First-principles data

formula, space group, theory, remark, result
KAuH3, I4/mmm, r2SCAN, -, computed band gap 1.94 eV
Co₅Ru₃, Cmmm, LDA, -, electronic density of states near the Fermi level (within about 0.2 eV) 1.655 states/eV per atom; DOS spin polarization near EF -1.00 %; maximum local spin moment 1.251 μB
BaCr3O4, Cmmm, HSE06, not the ground state, net magnetization 1.50 μB per atom
Ge₄N₈SiSn, Pm, PBEsol, -, directionally averaged hole effective mass (harmonic mean) 1.375 m₀